Computed values

According to DD-PBE0, a molecule of O2 occupying an interstice of a low-density amorphous InGaZnO4 network (mass density 4.75 g/cm³) (site: beside a void, form at q = 0: triplet O2, metal bonds: none on the first O, Zn at 2.49 Å on the second O) (remark: a learned potential made the glass; not checked against measurements, and a related check on crystals missed; one site in one model) has a transition level below conduction band (0/-2) of 0.78 eV, a transition level below conduction band (0/-1) of 1.21 eV and a transition level below conduction band (-1/-2) of 0.35 eV. At the DD-PBE0 level, F on O's site in amorphous In-Ga oxide (In:Ga = 1:1) (at an O site originally bonded to Ga at 1.84 Å, Ga at 1.85 Å, In at 2.18 Å) (remark: a learned potential made the glass; not checked against measurements; one site in one model) shows a transition level below conduction band (+1/-1) of -0.54 eV. At the r²SCAN level, H_i in a-In-Ga-Zn-O (In:Ga:Zn = 3:1:2) (independent structural model 5 with 168 atoms) (remark: a learned potential made the glass; not checked against measurements; the RPA puts such levels lower in energy; the trap may ionise in a larger cell) shows a transition level below conduction band (+1/-1, between each charge's most stable site) of -0.92 eV.